With DFT (r2SCAN), we obtain for a La-on-Sr substitution (LaSr) (5-fold site) in hexagonal Sr-In-Ga compound Sr5InGa5 in P-6m2 (substitution level 1/15) a lattice constant a of 5.790 Å, a lattice constant c of 10.53 Å, a mean distance from the doped site to its 5 nearest neighbours of 3.251 Å and a change in volume per atom of -0.901 %.